First-principles data

| formula | case | method | remark | ground-state Bader charge of Si [e] | Bader charge on core-ionised Si, counting the hole's positive charge [e] |
|---|---|---|---|---|---|
| Si(100)-(2×1), with one OH and one H on each dimer, and every OH on the same side of the row | surface Si atom (bonded to H, O and 2 Si; 1.4 Å below the adsorbate-free surface's top heavy atom; one of 2 alike) beside reacted GeCl4 (split into Cl3Ge (on Si) and Cl (on Si)), coverage 0.85 per nm² | r2SCAN on r2SCAN+rVV10 geometries | the surface is metastable, as it has a lower form; includes a rearrangement of the slab; other products may be lower | 1.60 | 0.49 |
| clean 4H-SiC(11-20) surface | surface Si atom (bonded to 3 C, and to In of the adsorbate; level with the adsorbate-free surface's top heavy atom) beside reacted InMe3 (split into CH3In (on C and Si), CH3 (on Si) and CH3 (on C)), coverage 0.93 per nm² | r2SCAN on r2SCAN+rVV10 geometries | other products may be lower | 2.09 | 1.15 |